vdW-DF2 predicts that Cs2AuBr (R-3m) (remark: without LO-TO splitting) has a highest zone-center phonon of 78 cm-1.